Calculated properties

formula, space group, theory, result
Ti5CrGa2, P-4m2, DFT (r2SCAN), shortest Ti–Ti distance 2.49 angstrom; shortest Ti–Cr distance 2.52 angstrom; shortest Ti–Ga distance 2.79 angstrom
C18H16CdN14O2, P-1, r²SCAN+rVV10, shortest O–H distance 0.98 angstrom; shortest C–H distance 1.08 angstrom; shortest N–N distance 1.30 angstrom; shortest C–N distance 1.31 angstrom; shortest C–C distance 1.38 angstrom; shortest Cd–N distance 2.30 angstrom
Cu2 Sc1 Zr1, P4/mmm, DFT (r2SCAN), shortest Sc–Cu distance 2.80 angstrom; shortest Zr–Cu distance 2.83 angstrom
Bi3 In1 K6, P-1, r²SCAN+rVV10, shortest In–Bi distance 2.89 angstrom; shortest K–Bi distance 3.52 angstrom
Ga1 Ni3 V2, Cmmm, DFT (r2SCAN), shortest V–Ni distance 2.49 angstrom; shortest Ni–Ga distance 2.54 angstrom
La2 Ni2 Sc1, P4/mbm, DFT (r2SCAN), shortest Ni–Ni distance 2.62 angstrom; shortest La–Ni distance 2.94 angstrom; shortest Sc–Ni distance 2.99 angstrom
Sm2SiO4Te, Pbcm, DFT (r2SCAN), shortest Si–O distance 1.63 angstrom; shortest Sm–O distance 2.44 angstrom; shortest Sm–Te distance 3.14 angstrom
Cs1 Na2 Nb1 O4, I-42m, DFT (r2SCAN), shortest Nb–O distance 1.86 angstrom; shortest Na–O distance 2.39 angstrom; shortest Cs–O distance 2.95 angstrom
ε′-Mg54Ag17, -, DFT (r2SCAN), shortest Mg–Ag distance 2.62 angstrom
Ba1 N1 Rh1 Si1, P4/nmm, DFT (r2SCAN), shortest Si–N distance 1.69 angstrom; shortest Rh–Si distance 2.38 angstrom; shortest Ba–N distance 2.81 angstrom
Cu1 Eu1 O6 Se2, C2/c, DFT (r2SCAN), shortest Se–O distance 1.69 angstrom; shortest Cu–O distance 1.99 angstrom; shortest Eu–O distance 2.49 angstrom
Hf4 Mn3 Rh1, P2/m, DFT (r2SCAN), shortest Hf–Mn distance 2.76 angstrom; shortest Hf–Rh distance 2.79 angstrom
In2 P1 Ti6, P-62m, DFT (r2SCAN), shortest Ti–P distance 2.46 angstrom; shortest Ti–In distance 2.85 angstrom
Cl1 Hg1 Po1, C2/m, r²SCAN+rVV10, shortest Hg–Cl distance 2.57 angstrom; shortest Hg–Po distance 2.84 angstrom
Li2NpBr6, P-31c, r²SCAN+rVV10, shortest Li–Br distance 2.74 angstrom; shortest Np–Br distance 2.76 angstrom
Ag2 Cl6 Li1 Pd1, P1, DFT (r2SCAN), shortest Li–Cl distance 2.33 angstrom; shortest Pd–Cl distance 2.34 angstrom; shortest Ag–Cl distance 2.51 angstrom
KSn2MoF8, P-1, r²SCAN+U, shortest Mo–F distance 2.06 angstrom; shortest Sn–F distance 2.06 angstrom; shortest K–F distance 2.66 angstrom
K6 O7 Ti2, P2_1/c, DFT (r2SCAN), shortest Ti–O distance 1.79 angstrom; shortest K–O distance 2.64 angstrom
K4 Np3 O12 Pa1, C2/m, DFT (r2SCAN), shortest Np–O distance 2.02 angstrom; shortest Pa–O distance 2.12 angstrom; shortest K–O distance 3.00 angstrom
Ag3 F9 Ti1, Cc, DFT (r2SCAN), shortest Ti–F distance 1.83 angstrom; shortest Ag–F distance 2.05 angstrom
Ag3 Cu1 F6, P2_1/c, r²SCAN+U, shortest Cu–F distance 1.88 angstrom; shortest Ag–F distance 2.10 angstrom
Se6 Th2 Tl1, Immm, r²SCAN+rVV10, shortest Se–Se distance 2.73 angstrom; shortest Th–Se distance 2.97 angstrom; shortest Tl–Se distance 3.37 angstrom
Br3 Eu3 Sb1, Pm-3m, r²SCAN+rVV10, shortest Eu–Br distance 3.13 angstrom; shortest Eu–Sb distance 3.13 angstrom
Cl8 Cs1 Tl1 Zn2, R-3, r²SCAN+rVV10, shortest Zn–Cl distance 2.19 angstrom; shortest Tl–Cl distance 2.61 angstrom; shortest Cs–Cl distance 3.65 angstrom